| Formula | Symmetry | System | Functional | Isotropic ¹³C hyperfine coupling a [MHz] | Axial ¹³C hyperfine coupling b (A∥ = a + 2b) [MHz] | Net spin on the atom (in its Voronoi cell) [electrons] | Net s spin on the atom (in its PAW sphere) [electrons] | Net p spin on the atom (in its PAW sphere) [electrons] |
|---|---|---|---|---|---|---|---|---|
| 4H-carborundum | #186 | pair made of a C antisite on the Si site and a Si antisite on the C site, 4H polytype, charge +1, spin 1/2, on the hexagonal site of C and the quasi-cubic site of Si, about Cs symmetry, nucleus: C with 4 Si at 1.85 to 1.90 Å, 3.2 Å from the atom with the most spin, mean of 2 alike | HSE06 hybrid DFT | 4.59 | 3.01 | 0.025 | 0.001 | 0.015 |